GAM run on monoclinic YAg8Al4 [C2/m], copper atom occupying a silver lattice site (Cu_Ag) (12-fold site), 1 of 16 replaced finished: DOS within ~0.4 eV of EF = 0.322 states/eV per atom
r2SCAN run on tetragonal MgZr3Ti2 [P4/mmm], indium atom occupying a magnesium lattice site (In_Mg), 1 of 4 replaced finished: energy of substitution = -0.9 eV
PBEsol run on FeIr3Zn2 [Cmmm] finished: magnetization M = 0.6 Bohr magnetons per atom
HSE12 run on (100) tetragonal CaPt2AlSi surface [P4/nmm], slab thickness = 16.5 Å (remark: doubtful: it includes the strain energy of another functional's geometry) finished: surface energy per unit area = 1.1 J/m²
HSE06 run on Mg2Zn3SSe4 [Imm2] finished: unit-cell parameter a = 4.050 angstrom, unit-cell edge length b = 4.061 angstrom, c lattice constant = 28.80 angstrom, ρ_calc = 4.155 g/cc, avg. NN distance rNN = 2.472 angstrom, minimum nearest-neighbour distance = 2.395 angstrom
r2SCAN run on YAgTiS4 [Imma] finished: median ħω of optical transitions = 2.574 eV
r2SCAN run on orthorhombic Cu6AsPS4Se4 [Amm2] finished: average distance between P and its 4 nearest neighbours = 2.194 angstrom
r2SCAN run on orthorhombic Ga2GeO5 [Pnnm], beryllium atom occupying a gallium lattice site (Be_Ga) (6-fold site), 1 of 8 replaced finished: total magnetic moment per cell = 1 Bohr magnetons, largest local magnetic moment (spin contribution) = 0.711 Bohr magnetons